First-principles data

Calculations on Ru replacing Sc at the coincidence interface between Al₃Sc(111) and Ti(0001) (energetically preferred site, coverage of one solute per 0.87 nm², surface cells matched 1:4, misorientation 0°, Ti in-plane strains -1.6% and -1.6%) with r²SCAN (remark: an idealized interface, with no sites tried inside the Ti) yield a shortest Ru–Al interatomic distance involving the solute of 2.54 Å, a shortest Ru–Ti interatomic distance involving the solute of 3.25 Å, a m_Hirshfeld of the Ru solute of 0.00 μB and a Voronoi cell volume of the Ru solute of 15.7 Å^3.